[DFT (LDA)] cubic Hf3NbC4 (space group Pm-3m) (remark: doubtful): formation energy referenced to the Fm-3m phases of HfC and NbC = -8.935 meV atom⁻¹